DFT results

GdNi<sub>2</sub>As<sub>2</sub> (I4/mmm, No. 139) by r2SCAN -> unscreened free-carrier plasma energy ħω_p 4.01 eV, lowest principal unscreened plasma frequency 3.82 eV, lowest plasmon energy 17.57 eV, localised surface plasmon Q factor (−ε<sub>1</sub>/ε<sub>2</sub>) for 633 nm light 0.06, solar absorptivity of the opaque material 45 %, luminous transmittance T<sub>lum</sub> for a 10 nm thin film 33 %
KAu (Pm-3m, No. 221) by HSE06 -> calculated band gap including spin-orbit coupling 0.00 eV
Sc5MgIn4 (Pmmm) by r2SCAN -> bulk elastic modulus 68 GPa
Ca<sub>2</sub>SbBr (C2/c, No. 15) by r²SCAN+rVV10 -> 5s orbital population per Sb atom (occupied states) 1.8, occupied Sb 5s band centre relative to the VBM -8.16 eV, 5p orbital population per Sb atom (occupied states) 5.0, occupied Sb 5p band centre relative to the VBM -1.17 eV, 4p orbital population per Br atom (occupied states) 5.7, occupied Br 4p band centre relative to the VBM -4.88 eV